rhombohedral Ga2S2Th3 (R-3m) was studied in r2SCAN, Reuss's bound at 300 K, where its r2SCAN Reuss-averaged bulk modulus at 300 K equals 105.0 GPa.
Within r2SCAN, Reuss's bound at 300 K, tetragonal AlEr2InLa2Mg2 (P-4m2) is found to have a r2SCAN Reuss-averaged bulk modulus at 300 K of 47.9 GPa.
Within r2SCAN, Reuss's bound at 300 K, hexagonal B3Be3MgO18P3Ti (P-6c2) is found to have a r2SCAN Reuss-averaged bulk modulus at 300 K of 182.7 GPa.
Within r2SCAN, Reuss's bound at 300 K, La3Th3PaO13 (R3) is found to have a r2SCAN Reuss-averaged bulk modulus at 300 K of 157.8 GPa.
Within r2SCAN, Reuss's bound at 300 K, MgAu3Al5 (Imm2) is found to have a r2SCAN Reuss-averaged bulk modulus at 300 K of 100.2 GPa.
Li3Nb3Mo4B20 (Imm2) was studied in r2SCAN, Reuss's bound at 300 K, where its r2SCAN Reuss-averaged bulk modulus at 300 K equals 251.8 GPa.
MoC (I41md) was studied in r2SCAN, Reuss's bound at 300 K, where its r2SCAN Reuss-averaged bulk modulus at 300 K equals 355.7 GPa.
tetragonal GePa2S (P4/mmm) was studied in r2SCAN, Reuss's bound at 300 K, where its r2SCAN Reuss-averaged bulk modulus at 300 K equals 118.1 GPa.
Within r2SCAN+rVV10, Reuss's bound at 300 K, monoclinic Ba2S5Se3Ta4 (Pm) is found to have a r2SCAN Reuss-averaged bulk modulus at 300 K of 76.5 GPa.
Nb6BiSb (Pm-3) was studied in r2SCAN, Reuss's bound at 300 K, where its r2SCAN Reuss-averaged bulk modulus at 300 K equals 168.8 GPa.
Sr8CoBi3N3 (P4/mmm) was studied in r2SCAN+rVV10, Reuss's bound at 300 K, where its r2SCAN Reuss-averaged bulk modulus at 300 K equals 45.5 GPa.
cubic Mg2MoO4 (Fd-3m) was studied in r2SCAN, Reuss's bound at 300 K, where its r2SCAN Reuss-averaged bulk modulus at 300 K equals 157.9 GPa.